First-principles data

Formula & Space group & Theory & Result \\
\hline
InRhF6 & R-3 & r2SCAN+U & E$_{f}$ -2.3 eV atom⁻¹ \\
tetragonal Ag$_{2}$BeGeSe$_{4}$ & I$\bar{4}$, tetragonal & HSE & HSE06 conduction-band complexity factor 0.9; smallest principal electron effective mass (HSE06) 0.17 m_0; HSE06 electron effective mass along the heaviest direction 0.17 m_0; minimum same-k energy spacing from the lowest conduction band to the next near the conduction band minimum in HSE06 1.33 eV; assured electron complexity factor (HSE06) 0.9; assured m*$_{DOS}$,e (HSE06) 0.16 m_0 \\
tetragonal Cd$_{2}$SnGeP$_{4}$ & I$\bar{4}$, tetragonal & G0W0@r2SCAN (with r2SCAN's spin-orbit coupling added) & calculated smallest direct gap from G0W0 with spin-orbit coupling 1.36 eV; smallest vertical gap minus band gap by single-shot GW including spin-orbit effects 0.00 eV \\
cubic SrTiO$_{3}$ & Pm$\bar{3}$m, cubic & r2SCAN with the gap of HSE06, with independent particles & optical constant k of the film at 532 nm 0.00; thin-film refractive index (n) at λ = 532 nm 2.34 \\